First-principles data

At the r²SCAN level, a hydroxyl's H at interstitial H (charge +1) in a-In–Ga–Zn–O with cation ratio In:Ga:Zn = 10:1:1 (remark: such values missed their lab check, which had only other elements; a learned potential made the glass; some sites aren't minima in HSE06; some sites include a lasting rearrangement of the glass) shows a mean magnitude of the nuclear quadrupole coupling constant C_Q of ²H over the 13 sites whose O is bonded to 3 In of 0.233 MHz.
According to PBEsol ΔSCF on r²SCAN+rVV10 geometries, a surface Hf atom (bonded to 6 O, and to Cl of the adsorbate; 1.1 Å below the adsorbate-free surface's top heavy atom) beside the adsorbed product of the step O-H* + AlMe2Cl → O-AlMeCl* + CH4 on hydroxylated monoclinic HfO2(001), with 7.6 bridging OH per nm² (coverage 0.95 per nm²) (remark: its lab check passed, but had no case like this; the product may have lower forms; less sure for a transition metal in a compound) has an E$_B$(Hf 4f7/2) − E$_B$(substrate Hf 4f7/2) of 0.04 eV.
According to r²SCAN+rVV10, perovskite BaZrO3 with 2 Gd for Ba and 1 Ba vacancy in 8 formula units (lowest arrangement found, stress-free, space group Pmm2) (remark: not checked against measurements) has a maximum O displacement from the ideal position of 0.63 Å.
According to r²SCAN+rVV10, Eu-doped monoclinic HfO$_2$ (P21/c) with Eu on 18.8% of cation sites and charge-compensating vacancies on 4.69% of O sites (fully relaxed, single Hf$_{26}$Eu$_6$O$_{61}$ SQS) has a ⟨Z*⟩ of Eu of 3.96 e, a ⟨Z*⟩ of Hf of 5.05 e and a ⟨Z*⟩ of O of -2.54 e.
At the r²SCAN level, C on O's site next to interstitial H in monoclinic ZrO2 [P21/c] (charge +3, on the O site with 3 Zr at 2.05 to 2.16 Å) shows a net Bader charge of one oxygen atom located 2.0 Å from the centre of the defect of -1.22 e, a net Bader charge of one oxygen atom located 2.2 Å from the centre of the defect of -1.25 e, a net Bader charge of one zirconium atom located 2.3 Å from the centre of the defect of 2.53 e, a net Bader charge of one oxygen atom located 2.5 Å from the centre of the defect of -1.36 e, a net Bader charge of one oxygen atom located 2.6 Å from the centre of the defect of -1.35 e and a net Bader charge of one oxygen atom located 2.7 Å from the centre of the defect of -1.32 e.
At the TASK on r²SCAN+rVV10 geometries level, a zero-bias junction of w-AlN(0001) with Ti-terminated TiN(111) on both sides (8 cation planes thick, rock-salt TiN strained to fit the film, abrupt single-domain model, with 2/3 N added for each outermost cation at its top interface, polarized away from the top interface) (remark: not checked against measurements; an electrode reconstructed) shows an E$_z$ in the film (+z along the out-of-plane polarization) of -3.5 MV/cm.
At the HSE06-D3(BJ)//r²SCAN+rVV10 level, the reaction O-SiMe2(NMe2)* + O → O-SiOMe(NMe2)* + Me (ligand's substitution by a radical; following O-H* + SiMe2(NMe2)2 → O-SiMe2(NMe2)* + HNMe2; the grafted Si is bonded to one O of the surface) on hydroxylated α-cristobalite SiO$_2$(101) (single silanols, 4.9 OH/nm²) (simulation cell of area 1.63 nm²) (remark: not checked against measurements) shows a ΔE$_{rxn}$ (separated reactants → separated products) of -1.95 eV.
According to r²SCAN+rVV10, the reaction F(g) → F(surface) on F-adsorbed Ir(100) (θ = 0.9 F/nm², initially adsorbate-free surface) (cell area 1.18 nm²) (remark: this method missed its lab check) has an average ΔE of reaction over the coverage range from zero to the present coverage of -3.84 eV.
At the LAK on r²SCAN geometries level, an H atom (neighbours Ga at 1.56 Å (which has 3 O); nearest O at 2.78 and 2.80 Å) at an O vacancy holding one H (charge -1; as H on metal; the missing O was bonded to 1 Ga and 3 Zn; nearest metals Ga at 1.8 Å, Zn at 2.6 Å, Zn at 2.6 Å, Zn at 2.7 Å and Ga at 2.8 Å) in non-crystalline Ga-Zn oxide of metal composition Ga:Zn = 1:1 (remark: such values missed their lab check, which had only other elements; a learned potential made the glass; metals trap two of the electrons; includes a lasting rearrangement of the glass) shows a ²H quadrupole coupling C_Q (eQV_zz/h) of 0.077 MHz and an EFG tensor asymmetry of 0.02.
At the r²SCAN with HSE06 band edges level, interstitial Pt in Pb2ZrTiO6 [R3m] (with the pure elements as reservoirs) (remark: a lower state may be missing; not checked against measurements) shows a formation energy with the Fermi level at midgap of 2.64 eV and a ground-state defect charge for E$_F$ − E$_V$ = E$_g$/2 of 2 e.
At the ωB97M-V/SMD//B3LYP-D4 level, the reaction Sn(CH$_3$)(OH)$_2$-OSn(OH)$_2$CH$_3$ + H$_3$PO$_4$ (aqueous Sn–O cleavage, tin-oxo resist cluster model) (explicit solvation by 3 further H2O, 1 mol dm⁻³ etchant, mechanism in which the metal first coordinates the new ligand) (remark: this method missed its lab check; a deeper minimum may come first, from which it would be higher; rough, as its top isn't a saddle; the metal has fewer neighbors than in many solids, so may react far more easily than its film; the metal may hold too few waters; ωB97M-V's barriers on metals are below measured ones; forms with a further bridge, which can be much lower, were left out) shows a gas-phase electronic contribution to the activation free energy at 25 °C of -95.9 kJ mol⁻¹, an implicit solvation contribution to the free energy barrier at 25 °C of 137.1 kJ mol⁻¹, a thermal enthalpy contribution to the Gibbs free energy of activation at 25 °C of 2.2 kJ mol⁻¹ and an entropic component of the activation free energy (−TΔS, 25 °C) of -7.0 kJ mol⁻¹.
According to RPBE//rev-vdW-DF2, the reaction Ni(CH2CHCH2)(Cp)* → Ni(Cp)* + CH2CHCH2* on Ni-terminated δ-Ni2Si(100) (axes b < a < c) precovered with 3.8 Cl per nm² (A = 1.05 nm²) (remark: the barrier may be too high, as the path starts above the reactants' lowest state; the layer rearranges into a higher form than its reference, and a lower one may exist) has a TS energy vs. gas-phase reactant of 0.55 eV.
At the r²SCAN level, polar orthorhombic (Pca21) HfO2 with N on 3.12% of the anion sites and compensating vacancies on 1.56% of the O sites ((001) film at -2% biaxial strain, Hf32O61N2 cell, single domain, axis 1 the long one and 3 along the polarization as counted from fluorite) (remark: not checked against measurements) shows an e$_{33}$ of -0.39 C/m², an e$_{31}$ of -0.83 C/m², an e$_{32}$ of -1.29 C/m², an e$_{15}$ of -0.01 C/m² and an e$_{24}$ of 0.74 C/m².
At the DD-PBE0 level, amorphous indium gallium zinc oxide (In:Ga:Zn = 1:1:2 in atomic ratio) with interstitial oxygen (at a site where it rests at charge 0 as a peroxide ion, with O bonded to Zn at 1.97 Å, In at 2.17 Å, and O bonded to Zn at 2.06 Å, Zn at 2.06 Å, Zn at 2.41 Å, Fermi level at the conduction band minimum, against ½O2) (remark: a learned potential made the glass; not checked against measurements, and a related check on crystals missed; one site in one model) shows an E$_f$ (q = 0) of 0.84 eV and an E$_f$ (q = -2) of -1.64 eV.
According to r²SCAN on r²SCAN+rVV10 geometries, a C atom (in C4H10AlO; bonded to H, O and 2 C) of the adsorbed product of the step AlMe2(OiPr) → AlMe(OiPr)* + Me* on bare TiN(100) (coverage 0.86 per nm²) (remark: the program warned about the relaxation's electronic state; the product may have lower forms; the hole is probably overscreened in this small cell) has a Bader charge on core-ionised C, counting the hole's positive charge of -0.55 e and a gain in QTAIM electron population of the adsorbate due to the core hole (exaggerates the charge transfer) of 0.49.
At the PBE0-D3(BJ)//ωB97X-D3(BJ) level, the gas-phase dissociative electron attachment e⁻ + NbCl5(NMe3) → NbCl4(NMe3) + Cl⁻ (remark: not checked against measurements) shows a minimum energy thermochemically required for the reaction at 0 K of -0.80 eV.